DFT results

With DFT-PBEsol, we obtain for C3H12InN (space group R3m, no. 160) (remark: doubtful) a harmonic average of the effective mass of holes over crystal directions of 2.435 mₑ.

With PET-MAD-S 1.6 (machine-learned potential), we obtain for TiNb4 (space group I4/m) a Hill shear modulus of 20.87 GPa, a Young's modulus (Voigt–Reuss–Hill average) of 59.19 GPa, a C11 of 149.5 GPa, a C12 of 105.7 GPa, a C13 of 102.8 GPa and a C33 of 159.5 GPa.

With MACE-MPA-0 (machine-learned potential), we obtain for Mg3HfCo8 (space group P3m1, no. 156) (remark: without LO-TO splitting) a highest optical phonon frequency at Γ of 293 1/cm.

With r²SCAN+SOC, we obtain for RuCuPtAl (space group F-43m, no. 216) (remark: doubtful) a magnetization M of 0.28 Bohr magnetons per atom.